DFT results

At the r2SCAN+rVV10 level, a shorted metal-ferroelectric-metal structure of Pca2_1 Hf₀.₅Zr₀.₅O₂(001) with Mo(110) as top and bottom electrodes (thickness 8 cation planes, ordered alloy, bcc Mo electrodes strained onto the film, abrupt single-domain, P with respect to cubic fluorite, polarized bottom→top, an extra O atom sitting between cation planes 3 and 4 counted from the bottom, one per 79 Å², no net cell charge, planes counted from the interface the polarization points away from) (remark: not checked against measurements) shows a density of states at the Fermi level in cation plane 1 of 0.098 per eV per cation, a density of states at the Fermi level in cation plane 2 of 0.0059 per eV per cation, a density of states at the Fermi level in cation plane 3 of 0.00032 per eV per cation, a density of states at the Fermi level in cation plane 4 of 2.7e-05 per eV per cation, a density of states at the Fermi level in cation plane 5 of 5.6e-05 per eV per cation and a density of states at the Fermi level in cation plane 6 of 0.00070 per eV per cation.

According to r2SCAN+rVV10, a shorted metal-ferroelectric-metal structure of Pca2_1 Hf₀.₅Zr₀.₅O₂(001) with Ti-terminated TiN(111) as top and bottom electrodes (8 cation planes thick, ordered alloy, rock-salt TiN strained to fit the film, abrupt single-domain model, polarization counted from cubic fluorite, with Al in place of the metal of the electrode's first plane at its top interface, polarized toward the top interface, planes counted from the interface that the polarization points away from) (remark: not checked against measurements; the film became distorted at an interface) has a density of states at the Fermi level in cation plane 1 of 0.20 per eV per cation, a density of states at the Fermi level in cation plane 2 of 0.015 per eV per cation, a density of states at the Fermi level in cation plane 3 of 0.0021 per eV per cation, a density of states at the Fermi level in cation plane 4 of 0.00062 per eV per cation, a density of states at the Fermi level in cation plane 5 of 0.0021 per eV per cation and a density of states at the Fermi level in cation plane 6 of 0.030 per eV per cation.

At the r2SCAN+rVV10 level, a polar tetragonal (P4mm) PbZr₀.₅Ti₀.₅O₃(001) slab between the (001) faces of two short-circuited nickel electrodes (16 cation planes thick, ending in (Zr,Ti)O2 below and PbO above, ordered alloy, fcc Ni strained to fit the film, single domain, polarized away from the top interface, planes counted from the interface that the polarization points away from) (remark: not checked against measurements; an interface reacted) shows a density of states at the Fermi level in cation plane 1 of 0.089 per eV per cation, a density of states at the Fermi level in cation plane 2 of 0.023 per eV per cation, a density of states at the Fermi level in cation plane 3 of 0.0028 per eV per cation, a density of states at the Fermi level in cation plane 4 of 0.00064 per eV per cation, a density of states at the Fermi level in cation plane 5 of 0.00011 per eV per cation and a density of states at the Fermi level in cation plane 6 of 2.1e-05 per eV per cation.

At the r2SCAN+rVV10 level, a shorted metal-ferroelectric-metal structure of Pca2_1 HfO₂(001) with Ti-terminated TiN(111) as top and bottom electrodes (8 cation planes thick, rock-salt TiN strained to fit the film, abrupt single-domain model, polarization counted from cubic fluorite, with 1/2 O removed for each outermost cation at its top interface, polarized away from the top interface, planes counted from the interface that the polarization points away from) (remark: not checked against measurements) shows a density of states at the Fermi level in cation plane 1 of 0.41 per eV per cation, a density of states at the Fermi level in cation plane 2 of 0.014 per eV per cation, a density of states at the Fermi level in cation plane 3 of 0.0016 per eV per cation, a density of states at the Fermi level in cation plane 4 of 0.00014 per eV per cation, a density of states at the Fermi level in cation plane 5 of 0.00012 per eV per cation and a density of states at the Fermi level in cation plane 6 of 0.0015 per eV per cation.

According to r2SCAN+rVV10, a short-circuited TiN(111)/Al₀.₆₇Sc₀.₃₃N(0001)/TiN(111) capacitor with a wurtzite film and Ti-terminated electrodes (8 cation planes thick, ordered alloy with zigzag chains of the rarer cation, rock-salt TiN strained to fit the film, abrupt single-domain model, with Al in place of all the outermost cations at its top interface, polarized toward the top interface, planes counted from the interface that the polarization points away from) (remark: not checked against measurements; the electrode is strained by up to 5.6%) has a density of states at the Fermi level in cation plane 1 of 0.056 per eV per cation, a density of states at the Fermi level in cation plane 2 of 0.0068 per eV per cation, a density of states at the Fermi level in cation plane 3 of 0.00073 per eV per cation, a density of states at the Fermi level in cation plane 4 of 9.7e-05 per eV per cation, a density of states at the Fermi level in cation plane 5 of 0.00028 per eV per cation and a density of states at the Fermi level in cation plane 6 of 0.00075 per eV per cation.

According to r2SCAN+rVV10, a (001) slab of HfO₂ in the monoclinic P21/c phase between shorted Rh(110) capacitor plates (8 cation planes thick, clamped to the polar phase's lattice, twofold axis a along the polar phase's long axis, fcc Rh strained to fit the film, abrupt single-domain model, planes counted from an interface, mean of both sides) (remark: not checked against measurements) has a density of states at the Fermi level in cation plane 1 of 0.077 per eV per cation, a density of states at the Fermi level in cation plane 2 of 0.00415 per eV per cation, a density of states at the Fermi level in cation plane 3 of 0.00025 per eV per cation and a density of states at the Fermi level in cation plane 4 of 1.5e-05 per eV per cation.

According to r2SCAN+rVV10, a short-circuited Rh(111)/Hf₀.₅Zr₀.₅O₂(111)/Rh(111) capacitor with the film in the ferroelectric Pca2_1 phase (6 cation planes thick, ordered alloy, fcc Rh strained to fit the film, abrupt single-domain model, polarization counted from cubic fluorite, with 1 O removed for each outermost cation at its top interface, polarized away from the top interface, planes counted from the interface that the polarization points away from) (remark: not checked against measurements) has a density of states at the Fermi level in cation plane 1 of 0.17 per eV per cation, a density of states at the Fermi level in cation plane 2 of 0.0064 per eV per cation, a density of states at the Fermi level in cation plane 3 of 0.00032 per eV per cation, a density of states at the Fermi level in cation plane 4 of 0.00027 per eV per cation, a density of states at the Fermi level in cation plane 5 of 0.0047 per eV per cation and a density of states at the Fermi level in cation plane 6 of 0.086 per eV per cation.

At the r2SCAN+rVV10 level, a short-circuited metal-insulator-metal stack (metal: W(110), insulator: wurtzite Al₀.₆₇Sc₀.₃₃N(0001)) (8 cation planes thick, ordered alloy with zigzag chains of the rarer cation, bcc W strained to fit the film, abrupt single-domain model, with 2/3 N added for each outermost cation at its top interface, polarized toward the top interface, planes counted from the interface that the polarization points away from) (remark: not checked against measurements) shows a density of states at the Fermi level in cation plane 1 of 0.049 per eV per cation, a density of states at the Fermi level in cation plane 2 of 0.0045 per eV per cation, a density of states at the Fermi level in cation plane 3 of 0.00057 per eV per cation, a density of states at the Fermi level in cation plane 4 of 7.4e-05 per eV per cation, a density of states at the Fermi level in cation plane 5 of 7.1e-05 per eV per cation and a density of states at the Fermi level in cation plane 6 of 0.00035 per eV per cation.

According to r2SCAN+rVV10, a shorted metal-ferroelectric-metal structure of Pca2_1 ZrO₂(111) with Ru(0001) as top and bottom electrodes (6 cation planes thick, hcp Ru strained to fit the film, abrupt single-domain model, polarization counted from cubic fluorite, with 1/2 O added and 1/2 H added for each outermost cation at its top interface, polarized toward the top interface, planes counted from the interface that the polarization points away from) (remark: not checked against measurements) has a density of states at the Fermi level in cation plane 1 of 0.076 per eV per cation, a density of states at the Fermi level in cation plane 2 of 0.0041 per eV per cation, a density of states at the Fermi level in cation plane 3 of 0.00020 per eV per cation, a density of states at the Fermi level in cation plane 4 of 7.2e-05 per eV per cation, a density of states at the Fermi level in cation plane 5 of 0.0013 per eV per cation and a density of states at the Fermi level in cation plane 6 of 0.027 per eV per cation.

According to r2SCAN+rVV10, a RuAl(001)/KNbO₃(001)/RuAl(001) capacitor (P4mm film, Ru-terminated electrodes) under short-circuit boundary conditions (16 cation layers, NbO₂ below, KO above, CsCl-type RuAl lattice-matched to the film, abrupt interfaces, monodomain, polarization oriented toward the top interface, numbering from the bottom interface (P points away from it)) (remark: not checked against measurements; the electrode is strained by up to 5.8%) has a density of states at the Fermi level in cation plane 1 of 0.11 per eV per cation, a density of states at the Fermi level in cation plane 2 of 0.0053 per eV per cation, a density of states at the Fermi level in cation plane 3 of 0.0075 per eV per cation, a density of states at the Fermi level in cation plane 4 of 0.00014 per eV per cation, a density of states at the Fermi level in cation plane 5 of 0.00094 per eV per cation and a density of states at the Fermi level in cation plane 6 of 1.6e-05 per eV per cation.

According to r2SCAN+rVV10, a shorted metal-ferroelectric-metal structure of Pca2_1 Hf₀.₅Zr₀.₅O₂(001) with W(110) as top and bottom electrodes (thickness 8 cation planes, ordered alloy, bcc W electrodes strained onto the film, abrupt single-domain, P with respect to cubic fluorite, polarized bottom→top, an extra H atom sitting between cation planes 1 and 2 counted from the bottom, one per 79 Å², no net cell charge, planes counted from the interface the polarization points away from) (remark: not checked against measurements) has a density of states at the Fermi level in cation plane 1 of 0.12 per eV per cation, a density of states at the Fermi level in cation plane 2 of 0.0070 per eV per cation, a density of states at the Fermi level in cation plane 3 of 0.00035 per eV per cation, a density of states at the Fermi level in cation plane 4 of 2.7e-05 per eV per cation, a density of states at the Fermi level in cation plane 5 of 5.2e-05 per eV per cation and a density of states at the Fermi level in cation plane 6 of 0.00061 per eV per cation.